Q: What does DD-PBE0 on HSE06 geometries give for a defect pair of a germanium substitutional and carbon in an interstitial position in Si (charge -1, spin 1/2, about Cs symmetry, nucleus: Si with 1 C at 1.80 Å and 3 Si at 2.32 to 2.44 Å, 2.72 Å from the atom with the most spin)?
A: The ∫(ρ↑ − ρ↓) dV over the atom's Voronoi cell is 0.020 electrons.